{"formula": "Co2PdSn4", "sg": "R-3m", "xc": "HSE06 hybrid DFT", "calculated energy band gap [eV]": 0.00}
{"formula": "Hf2SnPtSe8", "sg": "P2/m", "case": "ε_[100] = -2.4%, uniaxial", "xc": "rVV10", "calculated energy band gap [eV]": 0.00}